First-principles data

Calculations on Al on Hf's site next to Ta on Hf's site in HfO2 [Pca21] (charge -1, spin 1/2, about C1 symmetry, nucleus: Al with 6 O at 1.89 to 2.10 Å, part of the defect, 3.73 Å from the atom with the most spin) with r2SCAN on HSE06 geometries (remark: the electron may be partly the host's own; the sign means little, as η is near 1) yield a ²⁷Al quadrupolar coupling constant of 2.12 MHz.
Calculations on substitutional Se on the O site in sapphire (aluminum oxide) (charge +1, spin 1/2, about C2 symmetry, nucleus: Al with 5 O at 1.75 to 2.11 Å and 1 Se at 2.18 Å, 2.18 Å from the atom with the most spin, mean of 2 alike) with DD-PBE0 on HSE06 geometries (remark: this charge is never the stable one) yield a ²⁷Al quadrupolar coupling constant of -12.9 MHz and a spin density integrated over the atom's Voronoi cell of -0.002 electrons.
With hybrid DFT (HSE06), we obtain for the N-N pair (N_i–N_i) in aluminum nitride (AlN) (charge -1, spin 1/2, about C1 symmetry, nucleus: Al with 4 N at 1.80 to 1.86 Å, 2.58 Å from the atom with the most spin) a ²⁷Al quadrupolar coupling constant of 5.82 MHz, an EFG asymmetry parameter η of 0.76, a spin density integrated over the atom's Voronoi cell of 0.013 electrons, an atomic s spin population ρ_s (PAW sphere) of 0.003 electrons, an atomic p spin population ρ_p (PAW sphere) of 0.004 electrons and a d-projected spin magnetization within the atom's PAW sphere of 0.004 electrons.
Calculations on Al on Hf's site next to Ta on Hf's site in HfZrO4 [Pc] (polar orthorhombic phase, Hf and Zr in alternate (001) planes, charge +1, spin 1/2, about C1 symmetry, nucleus: Al with 6 O at 1.91 to 1.98 Å, part of the defect, 1.95 Å from the atom with the most spin) with PBEsol on HSE06 geometries yield a ²⁷Al quadrupolar coupling constant of 3.22 MHz and a spin density integrated over the atom's Voronoi cell of -0.007 electrons.